Simulation summary

We ran r2SCAN-L on orthorhombic HfTi2V6Mn3 (space group Immm) (remark: doubtful: it includes the strain energy of another functional's geometry) and found that its excess enthalpy over a mechanical mixture of Immm TiV2Mn and Immm HfV2Mn is 3.819 meV atom⁻¹.